[RPBE ΔSCF on r2SCAN+rVV10 geometries] W(110) with one threefold-site O atom per two top-layer W atoms (2×1 periodicity), C atom (in C5MoO5; bonded to O and Mo; one of 5 alike) of reacted Mo(CO)6 (split into C5MoO5 (on O) and CO (on W)), surface coverage 0.88 nm⁻² (remark: not checked against measurements; other products may be lower): C 1s core-level shift (work function of the adsorbate-free surface added) with respect to C bound to O and Mo in gaseous molybdenum hexacarbonyl = -2.28 eV
[DFT-r2SCAN] 4H-silicon carbide, F–Sc complex (F(i)–Sc(Si)), 4H polytype, charge -2, on the Si site with 4 C at 1.88 to 1.89 Å, atom: C with 3 Si at 1.77 to 1.87 Å, 1 Sc at 2.15 Å and 1 F at 2.25 Å, 2.1 Å from the defect: ground-state q_Bader(C) = -2.59 e, change in C Bader charge relative to the perfect crystal = 0.14 e